Computed values

According to r2SCAN ΔSCF on HSE06 geometries, an Al atom (bonded to 2 O at 1.78 to 1.84 Å, 1 C at 2.00 Å and 1 Al at 2.49 Å; 2.0 Å from the defect's centre; 1.1 Å into the amorphous Al2O3 from the interface at the C face (000-1) of 4H-SiC) at an O vacancy (charge -2; 1.8 Å into the amorphous Al2O3 from the interface at the C face (000-1) of 4H-SiC) in a stack of Al₂O₃ on (0001) 4H-SiC (remark: atoms' shifts narrowly missed their lab check; one small model of the interface; the frozen core made Al's shifts 12% off in test molecules) has an Al 2p core-electron binding energy shift (ΔCEBE), zeroed at the interior average of the amorphous Al₂O₃ film without the defect of -3.06 eV.